1. alpha-quartz SiO2, C_O–Cu_i center, charge -1, atom: C with 3 Si at 1.75 Å, part of the defect: HSE06 ΔSCF on r²SCAN geometries (remark: such values missed their lab check) C 1s core-level binding energy shift relative to substitutional C on the Si site in charge state 0 -11.55 eV